First-principles data

formula; symmetry; case; method; remark; result; lab value
orthorhombic W3ScB4(001) slab; No. 38; -; DFT (r2SCAN); -; surface energy 3.20 J/m²; -
WIr2; Pnma; -; DFT (r2SCAN); -; "spin polarisation of the current, negative for the minority spin 0.00 %; lowest plasma frequency of any direction 2.60 eV; highest plasma frequency of any direction 3.27 eV; resistivity times mean free path 30.5 10⁻¹⁶ Ω m²; resistivity times mean free path, along the best axis 23.4 10⁻¹⁶ Ω m²; resistivity times mean free path, along the worst axis 37.4 10⁻¹⁶ Ω m²"; -
trigonal SnB6; No. 164; -; DFT (r2SCAN); -; "shear modulus 64 GPa; Young's modulus 159 GPa"; -
monoclinic GeNb2Te4; No. 10; -; r2SCAN+rVV10; -; "shear modulus 24 GPa; Young's modulus 61 GPa"; -
ThTe2; P-3m1; start: r²SCAN; G0W0 from r2SCAN; -; "least direct gap by G0W0 from r2SCAN 2.51 eV; excess of the least direct gap over the band gap by G0W0 from r2SCAN 0.39 eV"; -
tetragonal Pt4Co; No. 139; -; DFT-PBEsol; -; formation energy -0.05 eV per atom; -
tetragonal ZnRh2Fe; No. 139; -; DFT (r2SCAN); -; "shear modulus 91 GPa; Young's modulus 237 GPa"; -
trigonal Th2KTe2Se; No. 164; -; DFT-PBEsol; -; volume 31.7 Å³ per atom; -
rhombohedral MnCoO2(10-14) slab; No. 166; -; r2SCAN+U; -; adsorption energy of H2O -0.62 eV; -
cubic NbGaBa2O6; No. 225; K_Ba; the study of a defect in DD-RSH-CAM (with r2SCAN's lattice and size correction); -; "defect's donor level by DD-RSH-CAM, below the conduction-band bottom 4.93 eV; defect's acceptor level by DD-RSH-CAM, above the valence-band top 1.29 eV; defect's deepest level by DD-RSH-CAM, from the nearer band edge 1.29 eV"; -
orthorhombic Ga2BeO4; No. 62; F_O; a hydrogen-like model (on r2SCAN's band mass); a hydrogen-like estimate; "dopant donor level below the conduction-band bottom, by HSE06 0.04 eV; defect's deepest level by HSE06, from the nearer band edge 0.04 eV"; -
monoclinic CuPSe2; No. 14; -; r2SCAN+rVV10; -; "computed excess of a free layer's least direct gap over its band gap 0.21 eV; depth of a free layer's highest filled level below the vacuum's 5.42 eV; step in the vacuum level across a free layer 0.00 eV; computed excess of a free layer's band gap over the crystal's 1.02 eV; net moment of a free layer 0 μB per nm²"; -
rhombohedral Ga4CuRh2(01-12) slab; No. 166; -; DFT (r2SCAN); -; surface energy 1.13 J/m²; -
orthorhombic TiK2As2; No. 72; elements: metals; DFT (r2SCAN); -; energy of the cheapest swap of two unlike atoms 3.35 eV; -
orthorhombic Ti4Sr3Cs2O11F2; No. 42; -; DFT (r2SCAN); -; volume 13.9 Å³ per atom; -
orthorhombic CoMg2N2; No. 67; -; r2SCAN+rVV10; -; "largest atomic moment 2.02 μB; magnetisation 0.00 T; lead of parallel spins over the best other order -109 meV per magnetic atom"; -
LiAl2TaW2N6; Cmc21; (010) surface; DFT (r2SCAN); -; surface energy 2.30 J/m²; -
monoclinic Pb2O3 (dilead trioxide); No. 14; (100) slab; DFT (r2SCAN); -; surface energy 0.41 J/m²; -
rhombohedral Ni17Y2; No. 166; -; DFT (r2SCAN); -; computed band gap 0.00 eV; -
In2S3; Pbcn; -; hybrid DFT (HSE06); -; computed band gap 1.39 eV; In2S3 (I41/amd): band gap = 2.1 eV
cubic La3CSb(100) slab; No. 221; -; r2SCAN+rVV10; -; surface energy 0.76 J/m²; -
orthorhombic Li3I2Br; No. 36; -; hybrid DFT (HSE06); -; "computed least direct gap 5.45 eV; density 3.25 g/cm³; energy above competing phases 4 meV/atom"; -
triclinic Ta2Ti3BiCa3CsO16; No. 2; -; DFT (r2SCAN); -; formation energy -3.09 eV per atom; -
rhombohedral Bi3PbTi3Cs; No. 166; -; r2SCAN+rVV10; -; "mean surface energy of the equilibrium shape 0.36 J/m²; share of the equilibrium shape on its main form of face 71 %; flatness of the equilibrium shape 4.52; elongation of the equilibrium shape 1; sphericity of the equilibrium shape 0.63; formation energy of a 5 nm particle -0.243 eV per atom"; -